Computed values

According to Boltzmann equation in the hybrid HSE06, CuCrO2 (space group R-3m) (temperature: 300) has a mean ratio of phonon linewidth to phonon frequency at 300 K from the Boltzmann equation with HSE06 force constants of 0.60 % and a ratio of coherences' conductivity κ_C to total lattice thermal conductivity at 300 K (Boltzmann equation, HSE06) of 0.20 %.
According to Boltzmann equation in the hybrid HSE06, TlCuSe4 (space group P212121) (temperature: 300) (remark: relaxed again to a volume 9% larger than its try's) has a mean ratio of phonon linewidth to phonon frequency at 300 K from the Boltzmann equation with HSE06 force constants of 9.25 %.
At the Boltzmann equation in the hybrid HSE06 level, NiMnB₂O₆ (space group R3̄) (temperature: 300) shows a mean ratio of phonon linewidth to phonon frequency at 300 K from the Boltzmann equation with HSE06 force constants of 0.82 % and a ratio of coherences' conductivity κ_C to total lattice thermal conductivity at 300 K (Boltzmann equation, HSE06) of 1.33 %.
At the Boltzmann equation in the hybrid HSE06 level, spinel In₂MnO₄ (temperature: 300) shows a mean ratio of phonon linewidth to phonon frequency at 300 K from the Boltzmann equation with HSE06 force constants of 1.55 % and a ratio of coherences' conductivity κ_C to total lattice thermal conductivity at 300 K (Boltzmann equation, HSE06) of 2.14 %.
According to Boltzmann equation in the hybrid HSE06, CuInCr4S8 (space group F-43m) (temperature: 300) has a mean ratio of phonon linewidth to phonon frequency at 300 K from the Boltzmann equation with HSE06 force constants of 0.95 % and a ratio of coherences' conductivity κ_C to total lattice thermal conductivity at 300 K (Boltzmann equation, HSE06) of 1.67 %.
At the Boltzmann equation in the hybrid HSE06 level, filled skutterudite CeFe4P12 (space group Im-3) shows a mean ratio of phonon linewidth to phonon frequency at 300 K from the Boltzmann equation with HSE06 force constants of 0.20 %.
At the Boltzmann equation in the hybrid HSE06 level, ThV(BO3)2 (space group R-3) (temperature: 300, grain: 50) shows a mean ratio of phonon linewidth to phonon frequency at 300 K from the Boltzmann equation with HSE06 force constants of 3.12 % and a ratio of coherences' conductivity κ_C to total lattice thermal conductivity at 300 K (Boltzmann equation, HSE06) of 8.59 %.
At the Boltzmann equation in the hybrid HSE06 level, AlVB₂O₆ (space group R3̄) (temperature: 300, grain: 20) shows a mean ratio of phonon linewidth to phonon frequency at 300 K from the Boltzmann equation with HSE06 force constants of 0.60 % and a ratio of coherences' conductivity κ_C to total lattice thermal conductivity at 300 K (Boltzmann equation, HSE06) of 0.90 %.
At the Boltzmann equation in the hybrid HSE06 level, MnPt3O6 (space group Cmmm) (temperature: 300) shows a mean ratio of phonon linewidth to phonon frequency at 300 K from the Boltzmann equation with HSE06 force constants of 0.85 % and a ratio of coherences' conductivity κ_C to total lattice thermal conductivity at 300 K (Boltzmann equation, HSE06) of 0.57 %.
At the Boltzmann equation in the hybrid HSE06 level, WTa₂EuS₆ (space group Amm2) (temperature: 300) shows a mean ratio of phonon linewidth to phonon frequency at 300 K from the Boltzmann equation with HSE06 force constants of 0.50 % and a ratio of coherences' conductivity κ_C to total lattice thermal conductivity at 300 K (Boltzmann equation, HSE06) of 1.11 %.
According to Boltzmann equation in the hybrid HSE06, TaAuAgCsTe₄ (space group Ama2) (temperature: 300) has a mean ratio of phonon linewidth to phonon frequency at 300 K from the Boltzmann equation with HSE06 force constants of 13.20 %.
According to Boltzmann equation in the hybrid HSE06, chrisstanleyite Pd₃Ag₂Se₄ (temperature: 300) has a mean ratio of phonon linewidth to phonon frequency at 300 K from the Boltzmann equation with HSE06 force constants of 2.98 % and a ratio of coherences' conductivity κ_C to total lattice thermal conductivity at 300 K (Boltzmann equation, HSE06) of 16.21 %.
According to Boltzmann equation in the hybrid HSE06, Be₅O₅H (space group Cm) (temperature: 300, grain: 20) has a mean ratio of phonon linewidth to phonon frequency at 300 K from the Boltzmann equation with HSE06 force constants of 69.77 %.
At the Boltzmann equation in the hybrid HSE06 level, Zn₂NH₂Br₃ (space group C2) (temperature: 300) shows a mean ratio of phonon linewidth to phonon frequency at 300 K from the Boltzmann equation with HSE06 force constants of 53.88 %.
At the Boltzmann equation in the hybrid HSE06 level, CuCdPt2O6 (space group Cmmm) (temperature: 300) shows a mean ratio of phonon linewidth to phonon frequency at 300 K from the Boltzmann equation with HSE06 force constants of 0.65 % and a ratio of coherences' conductivity κ_C to total lattice thermal conductivity at 300 K (Boltzmann equation, HSE06) of 0.57 %.
According to Boltzmann equation in the hybrid HSE06, Cd₂PI (space group Pna2₁) has a mean ratio of phonon linewidth to phonon frequency at 300 K from the Boltzmann equation with HSE06 force constants of 10.50 %.